Calculated properties

1. ordered PbS0.2Te0.8 (R-3m): SevenNet-l3i5 (machine-learned potential) V/N 33.6 Å³/atom
2. tetragonal pentaerythritol (C5H12O4), at 4 GPa: DSH calculated band gap 9.32 eV
3. Np (P4/nmm), +3% biaxial strain in the (001) plane, other dimensions held: CHGNet 0.3.0 (machine-learned potential) (remark: doubtful: it relaxed to a cell whose proportions differ from the given one's by over 8%) lowest optical phonon frequency at Γ (imaginary shown as negative) 24.77 cm⁻¹
4. LaPtAlO6 (P312), -1% biaxial strain parallel to (10-10): PBEsol V/N 12.7 Å³/atom
5. In2B3P2Sb3 (R3m): PBEsol ΔHf 0.29 eV per atom
6. MoWPt4Si6 (Pm): r2SCAN lattice constant a 5.500 Å, unit cell dimension b 3.500 Å, c-axis length 9.194 Å, density ρ 11.53 g/cc, ⟨dNN⟩ 2.438 Å, conventional unit-cell parameter β 90.05 degrees
7. GaBN2 (P-6m2), at 3 GPa: r2SCAN+D3(BJ) CBM effective mass 0.48 m₀
8. Hf3Ta2WN6 (P3m1): SevenNet-l3i5 (machine-learned potential) ΔHf -1.25 eV per atom
9. TaNb4 (I4/m): MACE-MPA-0 (machine-learned potential) ΔHf 0.00 eV per atom
10. Li2Ta2SeS3 (P3m1): r2SCAN incompressibility 87 GPa
11. In4GaP2Sb3 (C2): r2SCAN V/N 24.0 Å³/atom
12. Sn2GeSSe5 (P3m1): r2SCAN+rVV10 V/N 24.6 Å³/atom
13. CsTlRuF6 (F-43m): PBEsol ΔHf -2.07 eV per atom
14. ZnSiO3 (Ibam), +2% uniaxial strain along [001]: DD-r2SCANH calculated band gap 7.66 eV
15. ZnGaSnBi3 (Imm2): r2SCAN lattice constant a 4.586 Å, unit cell dimension b 4.615 Å, c-axis length 19.24 Å, density ρ 7.184 g/cc, ⟨dNN⟩ 2.770 Å, d_min(Zn–first shell) 2.714 Å
16. Sc2TiO (P6_3/mmc): PBEsol V/N 15.5 Å³/atom